DFT results

chalcopyrite ZnGeSb2
functional: HISS
atomic volume: 28.1 A^3/atom

MnTa4 in I4/m
functional: PET-OMat-S (machine-learned potential)
atomic volume: 16.8 A^3/atom

ordered Cd0.5Zn0.5Se in Pmc2_1
functional: hybrid DFT (HSE06)
minimum optical phonon frequency ω_min at the Γ point (imaginary modes negative): 39.45 cm-1

ordered BiBr2I0.5Cl0.5 in Cm
functional: vdW-DF3-opt1
remark: without LO-TO splitting
maximum zone-center phonon frequency (no LO-TO splitting): 201 cm-1

γ-MoC in P-6m2
functional: HSE03
computed E_gap: 0.00 eV
experiment: MoC (phase not stated): band gap 0 eV (a metal, no gap)

Zr2SiSb3 in P-4m2
functional: AM05
near-Fermi-level density of states (DOS, window half-width ≈ 0.2 eV): 0.323 states/eV per atom

ordered SrSe0.5Te0.5 in R-3m
functional: DFT (r2SCAN)
crystallographic density Dx: 4.640 g/cm³
nearest-neighbor distance averaged over all atoms: 3.213 Å
unit-cell parameter a: 4.583 Å
c: 22.54 Å
average distance from the Sr site to its 6 nearest neighbors: 3.246 Å

ZnHg6S2Se5 in R3m
functional: MACE-MPA-0+D3(BJ) (machine-learned potential)
E_f: -0.25 eV atom⁻¹

PbPdF6 in R-3
functional: DFT (PBEsol)
static dielectric constant κ: 9.7

ordered MgS0.8Te0.2 in I-4m2, (001) biaxial strain, ε∥ = +2%, ε⊥ = 0
functional: DFT (PBEsol)
minimum optical phonon frequency ω_min at the Γ point (imaginary modes negative): 52.37 cm-1
relative permittivity εr (electronic contribution, averaged over directions): 4.540
directionally averaged long-wavelength refractive index: 2.131
ne − no: -0.005

MgZnSe2 in P-4m2
functional: DD-r2SCANH
computed E_gap: 3.43 eV

HfS2 in R-3m
functional: DFT (LDA)
atomic volume: 21.5 A^3/atom

W2HfC3 in P-3m1
functional: LAK
near-Fermi-level density of states (DOS, window half-width ≈ 0.2 eV): 0.438 states/eV per atom

tetragonal PtS, [100] axis strained uniaxially by -0.5%
functional: GFN1-xTB (tight binding)
strain-induced change in total energy: 0.091 meV per atom
σ (uniaxial, tension positive): -0.307 GPa

PbPt5 in Cmmm
functional: DFT (r2SCAN)
near-Fermi-level density of states (DOS, window half-width ≈ 0.2 eV): 0.864 states/eV per atom

ScGa5InSb7 in R3m
functional: DFT (r2SCAN)
direction-averaged hole mass mh (harmonic mean): 0.170 mₑ